First-principles data

| formula | symmetry | case | functional | computed band gap [eV] | observed |
|---|---|---|---|---|---|
| SbSe5Ta | Pm | - | DFT (LDA) | 0.00 | - |
| tin platinum sulfide SnPtS4 | P2/m | -1% biaxial strain in the (001) plane | HSE06@PBE | 1.25 | - |
| rutile germanium oxide | P42/mnm | +2% biaxial strain in the (100) plane | PBEsol+D3(BJ) | 1.34 | unstrained GeO2 (rutile, P42/mnm): band gap = 4.68 eV |
| sodium hexafluoroscandate | Fm-3m | on the lattice of Na3AlF6 | HSEsol | 8.38 | - |